compound & space group & case & theory & surface energy σ [J m⁻²] \\
\hline
Ta$_3$C$_2$ & No. 71 & (011) surface plane & r²SCAN & 2.66 \\